Simulation summary

## BiIn₂Au₇ [No. 65]
r²SCAN results
calculated band gap with spin-orbit coupling: 0.00 eV

## CmCu₂P₂ [No. 164]
r²SCAN results
calculated band gap with spin-orbit coupling: 0.00 eV

## NbMo3B4 [Amm2]
r²SCAN results
mean Bader charge (Nb): 1.26 e
mean Bader charge (Mo): 0.68 e
mean Bader charge (B): -0.82 e

## CrSbF₁₀ [No. 14]
r²SCAN+U+rVV10 results
bulk modulus: 17 GPa